Tl2TeCl4Br2 in I4/mmm by DFT (LDA) -> E_f -1.03 eV atom⁻¹
In₁₂C₂P₃N in No. 1, +1.2% biaxial strain in the (001) plane by hybrid DFT (HSE06) -> near-Fermi-level density of states (DOS, window half-width ≈ 0.4 eV) 0.217 states/eV per atom, E_strained − E_unstrained 1.517 meV per atom, average in-plane stress (tensile positive) 1.016 GPa
CuKH₃ in No. 139 by HSEsol -> calculated minimum direct energy gap 1.568 eV, hole effective mass (harmonic mean over directions) 0.347 m₀
In₂YRbBr₆ in No. 146, +0.8% biaxial strain in the (10-10) plane by DFT (PBEsol) -> calculated minimum direct energy gap 2.932 eV
HfAl₂MgO₆ in No. 164 by DFT (LDA) -> calculated E_gap 1.81 eV
UCa₂P₂O₁₀ in No. 12 by DFT (r2SCAN) -> E_f -3.01 eV atom⁻¹
AlMg₃Pd₄ in No. 123, P4/mmm order with 50% unlike pairs by DFT (PBEsol) -> mean atomic volume 15.1 Å³/atom
SrCaTi4O8 in Amm2 by r2SCAN+D3(BJ) -> mean atomic volume 10.9 Å³/atom